Crystal	System	Method	Remark	avg. ICOHP of intact Si–Ge/Si–Si back bonds, before modification, surface Si binding 1 added H [eV]	Mean ICOHP of the unbroken Si–Ge and Si–Si backbonds after surface modification (surface Si bound to 1 of the added H atoms) [eV]
initially bare Si0.5Ge0.5(100), with buckled dimers (p(2×2)), after adsorbing 8.2 H per nm²	1.23 nm² cell	r2SCAN+rVV10	a rebuilt layer, which a real surface needn't reach; from a provisional projection; one random arrangement of the alloy	-5.56	-5.31